DFT results

With harmonic transition-state theory on optB88-vdW//rev-vdW-DF2, we obtain for the reaction Ni(tmeda)Cl* → Ni(tmeda)* + Cl* on Si-terminated NiSi2(111) (tmeda: tetramethylethylenediamine) (remark: the same calculation in rev-vdW-DF2 missed its lab check on barriers) a log10 of the forward rate constant in s⁻¹ (200 °C) of 10.2, a log10 of the forward rate constant in s⁻¹ (300 °C) of 10.7 and a log10 of the backward rate constant in s⁻¹ (300 °C, per site at unit coverages) of 6.9.

With ωB97M-V//ωB97X-D3(BJ), we obtain for the gas-phase dissociative electron attachment e⁻ + TiCl3(hfac) → TiCl2(hfac) + Cl⁻ (hfac: hexafluoroacetylacetonato) (remark: not checked against measurements) a thermochemical threshold energy at 0 K of -0.73 eV.

Calculations on the loss of one I atom from adsorbed SiI$_3$CH$_3$ to the Si/Ti-terminated Ti$_5$Si$_3$(0001) surface, leaving SiI$_2$CH$_3$* and I* with rev-vdW-DF2 (remark: the program warned about an electronic state; it probably has a faster way to split; DFT didn't follow the whole path) yield a Si-I distance in the transition state (breaking bond) of 2.55 Å, a magnitude of the transition state's imaginary frequency (rigid slab) of 116 cm-1, a net Bader charge on the adsorbate in the transition state of -0.30 e and a zero-point correction to the forward barrier of -0.01 eV.

With LAK ΔSCF on r2SCAN geometries, we obtain for an O atom (of a hydroxyl; neighbours Zn at 2.07 Å (which has 4 O), Zn at 2.09 Å (4 O), Zn at 2.20 Å (4 O); H at 0.976 Å; 0.98 Å from the defect) at interstitial H (charge -1; as a hydroxyl; nearest metals Zn at 2.5 Å, Zn at 2.6 Å, Zn at 2.6 Å, In at 2.7 Å and In at 2.7 Å) in In-Zn-O in the amorphous phase (In:Zn at. ratio 1:2) (remark: a learned potential made the glass; it may ionize in a larger cell; metals trap two of the electrons, and in HSE06 such forms are almost never as stable as charge +1; includes a lasting rearrangement of the glass; without the cell's charged background, about 0.2 eV higher per unit of positive charge) a core-level O 1s binding-energy shift (relative to its element's mean in the defect-free film) of 1.57 eV.

With DFT-LDA, we obtain for polar orthorhombic (Pca21) Hf0.5Zr0.5O2 with La on 12.5% of the cation sites and compensating vacancies on 3.12% of the O sites (clamped to the polar phase's (001) plane at +2% biaxial strain, in its own lowest orientation, one quasi-random Hf14Zr14La4O62 cell) (remark: not checked against measurements; the polar phase is strongly distorted; the best-oriented polar phase is strongly distorted) an energy relative to the polar Pca21 film of -11.7 meV per formula unit.

Calculations on an In atom (bonded to 6 O; 3.44 Å from the defect) at an O vacancy holding one H (charge +1; as H on metal; the missing O was bonded to 1 In and 2 Ga; nearest metals Ga at 1.9 Å, Ga at 2.2 Å, In at 2.8 Å, In at 3.4 Å and In at 3.5 Å) in amorphous In-Ga-Zn oxide (In:Ga:Zn = 3:1:1) with LAK on r2SCAN geometries (remark: such values missed their lab check, which had only other elements; a learned potential made the glass) yield a quadrupole coupling C_Q of ¹¹⁵In of -294 MHz.

Calculations on a C atom (in C5HF6O2; bonded to O and 2 C; one of 2 alike) of reacted hexafluoroacetylacetone (enol) (split into C5HF6O2 (on Hf) and H (on O)) on fluorinated monoclinic HfO2(001), with 7.6 bridging F per nm² (coverage 0.95 per nm²) with r2SCAN ΔSCF on r2SCAN+rVV10 geometries (remark: not checked against measurements; one of several forms of this termination; the surface is metastable, as it has a lower form; other products may be lower; less sure, as electrons probably drifted into a level that the hole pulls down) yield a core-level C 1s binding-energy shift (relative to C bonded to O and 2 C in gaseous Hhfac, a mean over 2 such atoms) of -1.09 eV and a final-state (screening) part of the C 1s shift (relative to C bonded to O and 2 C in gaseous Hhfac, a mean over 2 such atoms) of -1.37 eV.

With r2SCAN ΔSCF on r2SCAN+rVV10 geometries, we obtain for a C atom (in C6H18ClSb2Si2; bonded to 3 H and Si; one of 6 alike) of the adsorbed product of the step O-SbCl2* + Sb(SiMe3)3 → O-SbCl(Sb(SiMe3)2)* + SiMe3Cl (earlier: SbCl3 binds at O-H and loses Cl as HCl) on (101) surface of α-cristobalite SiO$_2$ with a single-silanol density of 4.9 nm⁻² (adsorbed at an areal density of 0.61/nm²) (remark: not checked against measurements; the product may have lower forms) an initial-state part of the C 1s shift (relative to C bonded to 3 H and Si in gaseous Sb(SiMe3)3) of 0.51 eV.

Calculations on the band of the rock of CH3 bonded to C (mixed with the rock of CH3 bonded to N; one mode per cell) at the reacting site after the step N-Hf(NH2)(NEtMe)2* + NH3 → N-Hf(NH2)2(NEtMe)* + HNEtMe (earlier: Hf(NEtMe)4 binds at N-H and loses NEtMe as HNEtMe, then NH3 replaces the grafted group's NEtMe with NH2, releasing HNEtMe) on β-Si$_3$N$_4$(0001) (NH$_2$: 6.0 nm⁻², NH: 6.0 nm⁻²) (supercell cross-section 1.5 nm²) with GGA-PBEsol (remark: not checked against measurements; the product may have lower forms) yield an infrared intensity (per cell, field normal to the surface) of 2.5 km/mol.

Calculations on a F atom occupying an O lattice site complexed with a N atom occupying an O lattice site in A-lanthanum(III) oxide (-1 charge state, S = 1/2, on a 6-fold coordinated O site (mean O–La distance 2.73 Å) and a 4-fold one (mean O–La distance 2.39 Å), near-Cs symmetry) with r2SCAN on HSE06 geometries (remark: this charge is never the stable one; the defect's images may have set the spin's place) yield a net spin on all the F atoms of 0.01 electrons, a net spin on all the La atoms of 0.54 electrons, a net spin on all the N atoms of 0.06 electrons and a net spin on all the O atoms of 0.39 electrons.

With r2SCAN meta-GGA, we obtain for the asymmetric 61.9° grain boundary (1 -5 5)/(-7 -1 1) (Σ17) in L12 Al3Li an excess volume per area of 0.25 Å.

With r2SCAN+rVV10//rev-vdW-DF2, we obtain for AlH(CH$_3$) adsorbed on Al-terminated γ-TiAl(110) precovered with 17.5 F per nm² (cell cross-section 1.37 nm^2) (remark: the same calculation in rev-vdW-DF2 missed its lab check on clean surfaces; the surface itself rearranges; the layer rearranges into a lower form than its reference; the search may have missed a lower arrangement of the layer; may include a further rebuilding of the surface; the slab's lower magnetic state isn't used) a formation energy (against Al(s) and CH4(g)) of 0.18 eV.

With HSE06 on r2SCAN geometries, we obtain for an O atom (bonded to 4 Ga; 3.35 Å from the defect) at interstitial H (charge -1; as a hydroxyl; nearest metals Ga at 2.5 Å, Ga at 2.6 Å, Ga at 2.9 Å, Ga at 3.2 Å and Ga at 3.2 Å) in non-crystalline Ga$_2$O$_3$ (remark: such values missed their lab check; a learned potential made the glass; it may ionize in a larger cell; metals trap two of the electrons; the sign means little, as η is near 1) a quadrupole coupling C_Q of ¹⁷O of -2.32 MHz.

Calculations on a Cl atom (bonded to 3 Ir of the surface) of the adsorbed product of the step MoCl4* → MoCl3* + Cl* (earlier: MoCl5 dissociates at its bond to Cl) on bare (111)-oriented iridium surface (adsorbed at an areal density of 0.98/nm²) with PBEsol ΔSCF on r2SCAN+rVV10 geometries (remark: not checked against measurements; the product may have lower forms) yield a core-level Cl 2p3/2 binding-energy shift (relative to Cl bonded to H in gaseous HCl, after adding the adsorbate-free surface's work function) of -2.96 eV.

Calculations on a shorted metal/ferroelectric/metal capacitor with a tetragonal BaTiO$_3$ (001) film (space group P4mm) between a SrO-ended SrRuO$_3$(001) bottom contact and an Ir(001) top contact (17 cation planes thick, ending in TiO2, cubic perovskite SrRuO3 and fcc Ir strained to fit the film, abrupt single-domain model, polarized away from the top interface, reached by spontaneous reversal from the opposite polarity, planes counted from the interface that the polarization points away from) with r2SCAN+rVV10 (remark: not checked against measurements) yield an out-of-plane polar cation-anion offset in cation plane 13 of 0.13 Å, an out-of-plane polar cation-anion offset in cation plane 14 of 0.11 Å, an out-of-plane polar cation-anion offset in cation plane 15 of 0.13 Å, an out-of-plane polar cation-anion offset in cation plane 16 of 0.12 Å and an out-of-plane polar cation-anion offset in cation plane 17 of 0.09 Å.

Calculations on an Nb atom occupying an Ta site in amorphous Ta$_{50}$N$_{32}$O$_{18}$ (averaged over sites) with r2SCAN meta-GGA (remark: not checked against measurements; a learned potential made the glass; sites were chosen for an easy hop of the host's atom) yield a binding energy to a neighbouring Ta vacancy (positive if they attract) of -0.09 eV, a barrier to hop into a neighbouring Ta vacancy of 1.38 eV and an activation energy of the vacancy hop relative to Ta's own (barrier difference less binding) of 0.02 eV.